Mn3Ni12Cu [P4/mmm]
functional: r²SCAN
E_form: -0.13 eV atom⁻¹